{"compound": "Cs2Rb5K2Br9", "space_group": "Amm2", "method": "r2SCAN+rVV10", "formation energy per atom [eV per atom]": -1.9}
{"compound": "Ti5CuSb2", "space_group": "I4/mcm", "method": "PBE", "formation energy per atom [eV per atom]": -0.4}
{"compound": "orthorhombic PaU2B3N3", "space_group": "Cmcm, orthorhombic", "method": "r2SCAN", "formation energy per atom [eV per atom]": -1.3}
{"compound": "rhombohedral Hg2RhTaO6", "space_group": "R-3, rhombohedral", "method": "r2SCAN", "formation energy per atom [eV per atom]": -1.4}